Computed values

r2SCAN-D4/SMD//B3LYP-D4 gives the cleavage of the Si–O bond in the Sn silicate model cluster SiF3-OSn(OH)3 by aqueous OH⁻ (extra explicit waters: 3, etchant: 1 M, mechanism: associative) (remark: this method missed its lab check; the change with temperature is unreliable; the metal has fewer neighbors than in many solids, so may react far more easily than its film; the metal may hold too few waters; forms with a further bridge, which can be much lower, were left out) a log10 of the Eyring rate per bond in s⁻¹ (80 °C, 1 mol/L of etchant) of 8.6.
ωB97M-V/C-PCM//B3LYP-D4 predicts that HF2⁻-induced splitting of the Ti–N bond in the oxidized titanium nitride surface model TiF3-NH2 under aqueous conditions (pathway with the entering group first bound to the metal, at 1 M etchant with 3 more explicit waters) (remark: this method missed its lab check; the change with temperature is unreliable; another path, with a much lower barrier, may be taken instead; the metal has fewer neighbors than in many solids, so may react far more easily than its film; the metal may hold too few waters; ωB97M-V's barriers on metals are below measured ones) has a log10 of the Eyring rate per bond in s⁻¹ (80 °C, 1 mol/L of etchant) of 5.8.
ωB97M-V/C-PCM//B3LYP-D4 gives cleavage of the Si-O bond of Si(OH)2-O by HF with H3PO4 in aqueous solution, ring Si(OH)2O(SiH2O) (cluster model of strained SiO2) (extra explicit H2O: 3, etchant: 1 mol/L, preassociated, mechanism: associative) (remark: this method missed its lab check; the change with temperature is unreliable) a log10 of the Eyring rate per bond in s⁻¹ (80 °C, 1 mol/L of preassociated etchant) of 7.9 and a log10 of the Eyring rate per bond in s⁻¹ (160 °C, 1 mol/L of preassociated etchant) of 7.0.
r2SCAN-D4/SMD//B3LYP-D4 predicts that the aqueous cleavage of the Ge-Si bond of Ge(SiH3)2(OH)-SiH3 (a cluster model of SiGe) by HF with H3O⁺ (3 further explicit waters, etchant at 1 mol/L, its parts already together, direct path with no adduct) (remark: this method missed its lab check; the change with temperature is unreliable; ωB97M-V's barriers for Ge and SiGe are far above those from measured etch rates) has a log10 of the Eyring rate per bond in s⁻¹ (80 °C, 1 mol/L of preassociated etchant) of -12.2.
LC-ωPBE-D3(BJ)/SMD//B3LYP-D4 predicts that aqueous-phase Si–Ge bond scission in the SiGe cluster model Si(GeH3)(OH)2-GeH3 by HF in the presence of HCl (extra explicit H2O: 3, etchant: 1 mol/L, preassociated, mechanism: associative) (remark: this method missed its lab check; the change with temperature is unreliable; ωB97M-V's barriers for Ge and SiGe are far above those from measured etch rates) has a log10 of the Eyring rate per bond in s⁻¹ (80 °C, 1 mol/L of preassociated etchant) of -3.2.
LC-ωPBE-D3(BJ)/SMD//B3LYP-D4 gives aqueous Mo–N bond cleavage by H2O2 (O–O bond intact) in the MoO2(OH)-NHMoO2OH cluster model of an oxidized molybdenum nitride surface (pathway with the entering group first bound to the metal, at 1 M etchant with 3 more explicit waters) (remark: this method missed its lab check; the change with temperature is unreliable; the metal has fewer neighbors than in many solids, so may react far more easily than its film; the metal may hold too few waters; ωB97M-V's barriers on metals are below measured ones; forms with a further bridge, which can be much lower, were left out) a log10 of the Eyring rate per bond in s⁻¹ (80 °C, 1 mol/L of etchant) of 9.8.
DLPNO-CCSD(T)/CBS//B3LYP-D4 plus ωB97M-V/SMD solvation predicts that the reaction SiH3-H + HF2⁻ in water with NH4⁺, breaking the Si-H bond (extra explicit H2O: 3, etchant: 1 mol/L, preassociated, mechanism: associative) (remark: this method missed its lab check; the change with temperature is unreliable) has a log10 of the Eyring rate per bond in s⁻¹ (80 °C, 1 mol/L of preassociated etchant) of -0.2.
ωB97M-V/SMD//B3LYP-D4 predicts that the aqueous cleavage of the Ge-Ge bond of Ge(SiH3)2(OH)-GeH3 (a cluster model of SiGe) by OH⁻ (3 further explicit waters, etchant at 1 mol/L, associative path) (remark: this method missed its lab check; ωB97M-V's barriers for Ge and SiGe are far above those from measured etch rates) has a log10 of the Eyring rate per bond in s⁻¹ (25 °C, 1 mol/L of etchant) of -2.0 and a log10 of the second-order Eyring rate constant per bond in L mol⁻¹ s⁻¹ (25 °C, dilute limit) of -2.0.
r2SCAN-D4/SMD//B3LYP-D4 gives aqueous-phase Si-C bond scission by acidic hydrolysis (H3O⁺) in the SiF3-CH2CH2SiH3 cluster model of SiC or SiCO (extra explicit waters: 3, etchant: 1 M, mechanism: associative) (remark: this method missed its lab check; the change with temperature is unreliable; probably too high, as the hydronium must stay beside the bond) a log10 of the Eyring rate per bond in s⁻¹ (80 °C, 1 mol/L of etchant) of -12.8 and a log10 of the Eyring rate per bond in s⁻¹ (160 °C, 1 mol/L of etchant) of -10.1.
LC-ωPBE-D3(BJ)/SMD//B3LYP-D4 predicts that the aqueous cleavage of the Ge-Ge bond of Ge(OGeH3)(GeH3)2-GeH3 (a cluster model of germanium under its native oxide) by F⁻ (3 extra explicit H2O, [etchant] = 1 M, direct route, no adduct) (remark: this method missed its lab check; the change with temperature is unreliable; ωB97M-V's barriers for Ge and SiGe are far above those from measured etch rates) has a log10 of the Eyring rate per bond in s⁻¹ (80 °C, 1 mol/L of etchant) of -11.4.
r2SCAN-D4/SMD//B3LYP-D4 gives the aqueous cleavage of the Mo-O bond of MoO2(OH)-OMoO2OH (a cluster model of MoO3) by two HF (3 further explicit waters, etchant at 1 mol/L, its parts already together, a path on which the metal first binds the new group) (remark: this method missed its lab check; the change with temperature is unreliable; a lower path may exist; the metal has fewer neighbors than in many solids, so may react far more easily than its film; the metal may hold too few waters; ωB97M-V's barriers on metals are below measured ones; forms with a further bridge, which can be much lower, were left out) a log10 of the Eyring rate per bond in s⁻¹ (80 °C, 1 mol/L of preassociated etchant) of 8.6.
LC-ωPBE-D3(BJ)/SMD//B3LYP-D4 gives the cleavage of the Si–O bond in the Al silicate model cluster Si(OH)3-OAl(OH)2(H2O) by aqueous HF2⁻ (extra explicit waters: 3, etchant: 1 M, mechanism: associative) (remark: this method missed its lab check; the change with temperature is unreliable; the metal has fewer neighbors than in many solids, so may react far more easily than its film; the metal may hold too few waters; forms with a further bridge, which can be much lower, were left out) a log10 of the Eyring rate per bond in s⁻¹ (80 °C, 1 mol/L of etchant) of 4.1.
PBE0-D3(BJ)/SMD//B3LYP-D4 gives the acid hydrolysis of the Si–Br bond in Si(SiH3)3–Br (a cluster model of halogen-etched silicon) by H3O⁺ in aqueous solution (etchant 1 mol dm⁻³, 1 additional explicit solvent water, associative mechanism) (remark: this method missed its lab check; the change with temperature is unreliable; rough, as its top isn't a saddle; with so few waters the barrier may be far off) a log10 of the Eyring rate per bond in s⁻¹ (80 °C, 1 mol/L of etchant) of -6.6 and a log10 of the Eyring rate per bond in s⁻¹ (160 °C, 1 mol/L of etchant) of -4.4.
LC-ωPBE-D3(BJ)/SMD//B3LYP-D4 gives the aqueous cleavage of the Si-Sb bond of SiF3-SbH2 (a cluster model of antimony-doped silicon) by F⁻ (extra explicit waters: 3, etchant: 1 M, mechanism: associative) (remark: this method missed its lab check; the change with temperature is unreliable; rough, as its top isn't a saddle) a log10 of the Eyring rate per bond in s⁻¹ (80 °C, 1 mol/L of etchant) of 6.2.
PBE0-D3(BJ)/SMD//B3LYP-D4 gives the aqueous cleavage of the Si-N bond of SiF3-NHSiF3 (a cluster model of silicon nitride) by water (helped by H3PO4) (3 further explicit waters, etchant at 1 mol/L, associative path) (remark: this method missed its lab check; the change with temperature is unreliable; ωB97M-V's Si-N barriers are far below those from measured etch rates) a log10 of the Eyring rate per bond in s⁻¹ (80 °C, 1 mol/L of etchant) of 5.7 and a log10 of the Eyring rate per bond in s⁻¹ (160 °C, 1 mol/L of etchant) of 5.0.
LC-ωPBE-D3(BJ)/SMD//B3LYP-D4 predicts that the aqueous cleavage of the Si-N bond of Si(NHSiH3)2(NH2)-NHSiH3 (a cluster model of silicon nitride) by HF with HCl (3 further explicit waters, etchant at 1 mol/L, its parts already together, associative path) (remark: this method missed its lab check; the change with temperature is unreliable; ωB97M-V's Si-N barriers are far below those from measured etch rates) has a log10 of the Eyring rate per bond in s⁻¹ (80 °C, 1 mol/L of preassociated etchant) of 8.9.
r2SCAN-D4/SMD//B3LYP-D4 predicts that the HF2⁻/NH4⁺ etching of the Ge-H bond of the Ge(GeH3)3-H cluster (model for Ge) in water (microsolvated by 3 additional H2O, c(preassociated etchant) = 1 mol/L, direct path without an adduct) (remark: this method missed its lab check; the change with temperature is unreliable; ωB97M-V's barriers for Ge and SiGe are far above those from measured etch rates) has a log10 of the Eyring rate per bond in s⁻¹ (80 °C, 1 mol/L of preassociated etchant) of -6.5.
LC-ωPBE-D3(BJ)/SMD//B3LYP-D4 predicts that Si–O bond scission of Si(CH3)2–O by aqueous OH⁻ in cyclic Si(CH3)2O(SiH2O)3 (cluster model for a low-dielectric-constant organosilicate) (extra explicit waters: 3, etchant: 1 M, mechanism: associative) (remark: this method missed its lab check; the change with temperature is unreliable) has a log10 of the Eyring rate per bond in s⁻¹ (80 °C, 1 mol/L of etchant) of 0.2.
ωB97M-V/C-PCM//B3LYP-D4 predicts that the aqueous cleavage of the Si-N bond of Si(NHSiH3)(OH)2-NHSiH3 (a cluster model of silicon nitride) by HF with H3O⁺ (3 further explicit waters, etchant at 1 mol/L, its parts already together, associative path) (remark: this method missed its lab check; the change with temperature is unreliable; rough, as its top isn't a saddle; ωB97M-V's Si-N barriers are far below those from measured etch rates) has a log10 of the Eyring rate per bond in s⁻¹ (80 °C, 1 mol/L of preassociated etchant) of 7.8.
DLPNO-CCSD(T)/CBS//B3LYP-D4 plus ωB97M-V/SMD solvation predicts that the aqueous cleavage of the Si-Si bond of SiH2(NH2)-SiH3 (a cluster model of silicon-rich nitride) by water (microsolvated by 3 additional waters, in pure water, associative channel) (remark: this method missed its lab check; the change with temperature is unreliable) has a log10 of the Eyring rate per bond in s⁻¹ (80 °C, in pure water) of -0.9 and a log10 of the Eyring rate per bond in s⁻¹ (160 °C, in pure water) of 0.1.
PBE0-D3(BJ)/SMD//B3LYP-D4 gives the Ge–H oxidation reaction between the germanium model cluster Ge(GeH3)3-H and H2SO5 in water (3 extra explicit H2O, preassociated etchant at 1 mol/L, concerted oxidation) (remark: this method missed its lab check; the change with temperature is unreliable; B3LYP-D4 and ωB97M-V disagree, so the saddle may be misplaced; ωB97M-V's barriers for Ge and SiGe are far above those from measured etch rates) a log10 of the Eyring rate per bond in s⁻¹ (80 °C, 1 mol/L of preassociated etchant) of -0.7 and a log10 of the Eyring rate per bond in s⁻¹ (130 °C, 1 mol/L of preassociated etchant) of -0.1.
ωB97M-V/C-PCM//B3LYP-D4 gives the cleavage of the Hf–O bond by HF in water for the Hf(OH)3-OHf(OH)3 cluster model of HfO2 (without additional explicit water molecules, etchant 1 mol L⁻¹, route in which the metal binds the incoming group first) (remark: this method missed its lab check; the change with temperature is unreliable; the metal has fewer neighbors than in many solids, so may react far more easily than its film; the metal may hold too few waters; ωB97M-V's barriers on metals are below measured ones; forms with a further bridge, which can be much lower, were left out) a log10 of the Eyring rate per bond in s⁻¹ (80 °C, 1 mol/L of etchant) of -1.0.
ωB97M-V/C-PCM//B3LYP-D4 predicts that the aqueous cleavage of the Si-Ge bond of Si(OH)2-Ge on an edge of a ten-atom cage cut from silicon and capped with H, as on a (100) face, with Si elsewhere (a cluster model of SiGe) by HF (extra explicit waters: 3, etchant: 1 M, mechanism: associative) (remark: this method missed its lab check; the change with temperature is unreliable; ωB97M-V's barriers for Ge and SiGe are far above those from measured etch rates) has a log10 of the Eyring rate per bond in s⁻¹ (80 °C, 1 mol/L of etchant) of 2.0.
ωB97M-V/C-PCM//B3LYP-D4 gives the wet-etch step in which aqueous OH⁻ breaks the Ge-O bond of the SiGe oxide model Ge(OH)3-OSiH3 (extra explicit waters: 2, etchant: 1 M, mechanism: associative) (remark: this method missed its lab check; the change with temperature is unreliable) a log10 of the Eyring rate per bond in s⁻¹ (80 °C, 1 mol/L of etchant) of 8.5.